Calculated properties

Li₂SiSe₃ in #36 by PBEsol => onset of strong absorption (10 per μm) 2.903 eV, reflectance at 589 nm 21.40 %, refractive index at 589 nm 2.721, extinction coefficient at 589 nm 0.000, refractive index at 193 nm 2.189, extinction coefficient at 193 nm 1.849
Mg₂PbSnSe₂Te₂ in #156, under biaxial strain of -3% in the (0001) plane, other dimensions fixed by r2SCAN => onset of strong absorption (10 per μm) 2.345 eV, reflectance at 589 nm 33.19 %, refractive index at 589 nm 3.715, extinction coefficient at 589 nm 0.103, refractive index at 193 nm 1.694, extinction coefficient at 193 nm 1.638
potassium cyanide (KCN) in #9 by HSE06 => onset of strong absorption (10 per μm) 7.689 eV, reflectance at 589 nm 4.040 %, refractive index at 589 nm 1.503, extinction coefficient at 589 nm 0.000, refractive index at 193 nm 1.692, extinction coefficient at 193 nm 0.000; vs experimental value: KCN (cubic, Fm-3m): refractive index 1.41 (at 589 nm)
SbTeBr in #156, fixed SbSeBr cell by TM => onset of strong absorption (10 per μm) 1.619 eV, reflectance at 589 nm 45.94 %, refractive index at 589 nm 4.822, extinction coefficient at 589 nm 1.334, refractive index at 193 nm 0.873, extinction coefficient at 193 nm 1.613
YbFCl in P4/nmm, at 6 GPa by TASK => onset of strong absorption (10 per μm) 9.457 eV, reflectance at 589 nm 6.873 %, refractive index at 589 nm 1.711, extinction coefficient at 589 nm 0.000, refractive index at 193 nm 1.867, extinction coefficient at 193 nm 0.000
RuO4 in C2/c, -0.75% uniaxial strain along [100] by rev-vdW-DF2 => onset of strong absorption (10 per μm) 2.539 eV, reflectance at 589 nm 26.29 %, refractive index at 589 nm 3.105, extinction coefficient at 589 nm 0.000, refractive index at 193 nm 1.749, extinction coefficient at 193 nm 0.806
BiScSb₂S₃Te₃ in #6 by HSE06+D3(BJ) (remark: doubtful) => onset of strong absorption (10 per μm) 1.685 eV
Zn₃GeO₄ in #1 by r2SCAN => onset of strong absorption (10 per μm) 3.001 eV, reflectance at 589 nm 14.26 %, refractive index at 589 nm 2.213, extinction coefficient at 589 nm 0.000, refractive index at 193 nm 1.630, extinction coefficient at 193 nm 0.843
BiInCsH in #156, under biaxial strain of +1% in the (0001) plane by sX-LDA => onset of strong absorption (10 per μm) 1.563 eV, reflectance at 589 nm 32.86 %, refractive index at 589 nm 3.445, extinction coefficient at 589 nm 0.875, refractive index at 193 nm 0.738, extinction coefficient at 193 nm 1.619
ordered In₀.₅Ga₀.₅BAs₂ in #8, P = 2.5 GPa by r2SCAN => onset of strong absorption (10 per μm) 2.343 eV, reflectance at 589 nm 35.81 %, refractive index at 589 nm 3.963, extinction coefficient at 589 nm 0.252, refractive index at 193 nm 1.624, extinction coefficient at 193 nm 2.930
SnZrPb₂O₆ in #123 by HSE06 => onset of strong absorption (10 per μm) 4.462 eV, reflectance at 589 nm 16.97 %, refractive index at 589 nm 2.401, extinction coefficient at 589 nm 0.000, refractive index at 193 nm 2.530, extinction coefficient at 193 nm 1.262
TlRb₂Cl₅ in #107 by PBEsol => onset of strong absorption (10 per μm) 2.808 eV, reflectance at 589 nm 11.85 %, refractive index at 589 nm 2.050, extinction coefficient at 589 nm 0.005, refractive index at 193 nm 2.039, extinction coefficient at 193 nm 0.253